{"compound": "Ti2NbVO8", "space_group": "Pmmm", "method": "PBE", "net spin moment [μ_B/atom]": 0.14}
{"compound": "Gd2Pt3Ga10", "space_group": "#127", "method": "PBE+U", "net spin moment [μ_B/atom]": 0.00}
{"compound": "Cu2Cr3GaO8", "space_group": "#166", "method": "PBE+U", "net spin moment [μ_B/atom]": 0.50}
{"compound": "ScMn2Sb2", "space_group": "#164", "system": "+1.2% biaxial strain in the (0001) plane", "method": "PW91", "net spin moment [μ_B/atom]": 0.00}
{"compound": "CoVAsO6", "space_group": "#9", "method": "r2SCAN+rVV10", "net spin moment [μ_B/atom]": 0.33}
{"compound": "rutile VO2", "space_group": "P42/mnm", "method": "LDA", "net spin moment [μ_B/atom]": 0.24}
{"compound": "BaMnSb2", "space_group": "I4/mmm", "system": "+1% biaxial strain in the (001) plane", "method": "PBE+U", "net spin moment [μ_B/atom]": 0.00}
{"compound": "VSnS2Se2", "space_group": "#156", "system": "-1.6% biaxial strain in the (0001) plane", "method": "PBE+D3(BJ)", "net spin moment [μ_B/atom]": 0.17}